Simulation summary

β-Si3N4(0001) functionalized with NH2 at 6.0/nm² and NH at 6.0/nm², band of the twist of NH2 bonded to two Si (mixed with the Mo-N stretch of N bonded to Mo and Si; one mode per cell) at the reacting site before the step N-MoCl4* + NH3 → N-MoCl3(NH2)* + HCl (earlier: MoCl5 binds at N-H and loses Cl as HCl; one surface proton had also moved), 1.5 nm² surface cell; PBEsol (remark: not checked against measurements); I_IR per cell (E ⊥ surface): 75 km/mol
Si(100)-(2×1), with one H on each dimer atom, band of the Hf-N stretch of N bonded to two C and Hf (mixed with the rock of CH3 bonded to C; skeletal bend at N bonded to two C and Hf; 3 modes per cell) at the reacting site after the step Si-H* + Hf(NEtMe)4 → Si-Hf(NEtMe)3* + HNEtMe, 1.2 nm² cell; PBEsol (remark: not checked against measurements; the product may have lower forms); I_IR per cell (E ⊥ surface): 3.0 km/mol
AlN(10-10), with one NH2 on each top Al and one H on each top N, band of the N-H stretch of hydrogen-bonded NH2 bonded to Al (one mode per cell) at the reacting site after the step N-H* + SiMe3(NMe2) → N-SiMe3* + HNMe2, 0.9 nm² cell; PBEsol (remark: not checked against measurements; the product may have lower forms); I_IR per cell (E ⊥ surface): 1.2 km/mol
amorphous SiO2 with 4.1 OH per nm², band of the Si-O stretch of O bonded to two Si (mixed with the O-Si stretch of SiH3 bonded to O; umbrella of SiH3 bonded to O; one mode per cell) at the reacting site before the step O-H* + O-SiH3* → (O)2SiH2* + H2 (earlier: SiH3(NiPr2) binds at O-H and loses NiPr2 as HNiPr2), 1.5 nm² cell; r2SCAN+rVV10 (remark: not checked against measurements; one small patch, and a learned potential made the glass); I_IR per cell (E ⊥ surface): 28 km/mol
Ge(100)-(2×1), with one H on each dimer atom, band of the bend of GeH bonded to three Ge (6 modes per cell) at the reacting site after the step Ge-H* + Hf(NMe2)4 → Ge-Hf(NMe2)3* + HNMe2, 1.3 nm² cell; r2SCAN+rVV10 (remark: not checked against measurements; this method's intensities are noisy on Si and Ge, and weak ones by twofold or more; the product may have lower forms); I_IR per cell (E ⊥ surface): 1.0 km/mol
hydroxylated monoclinic HfO2(-111), with 2.3 terminal OH and 2.3 bridging OH per nm², band of the bend of OH bonded to two Hf (mixed with the Hf-O stretch of OH bonded to two Hf; the 5th highest in wavenumber of 5 such; one mode per cell) at the reacting site after the step (O)2HfCl2* + H2O → (O)2HfCl(OH)* + HCl (earlier: HfCl4 binds at O-H and loses Cl as HCl, then the grafted group loses Cl as HCl to another O-H), 1.3 nm² cell; rev-vdW-DF2 (remark: not checked against measurements; the product may have lower forms); I_IR per cell (E ⊥ surface): 63 km/mol
hydroxyl-covered (0001) face of alpha-Al2O3 with 15.3 bridged OH groups/nm², band of the O-H stretch of OH bonded to two Al (the higher in wavenumber of 2 such; 2 modes per cell) at the reacting site before the step O-H* + SiH2Cl2 → O-SiH2Cl* + HCl, 1.4 nm² surface cell; r2SCAN+rVV10 (remark: not checked against measurements); I_IR per cell (E ⊥ surface): 25 km/mol
GaN(0001), with H on three in four of the top Ga atoms, band of the Ga-H stretch of GaH bonded to three N (9 modes per cell), 1.0 nm² surface cell; rev-vdW-DF2 (remark: not checked against measurements; the slab has an unscreened polarization field); I_IR per cell (E ⊥ surface): 230 km/mol